DFT results

* CuAu-I GaAlAs2, uniaxial strain ε = +3% along [100]: MACE-MPA-0 (machine-learned potential) E_strain 5.951 meV/atom, uniaxial stress (tension positive) 2.652 GPa
* CuPt2Al (P3m1, trigonal), 10 GPa: DFT-PBE computed energy gap 0.00 eV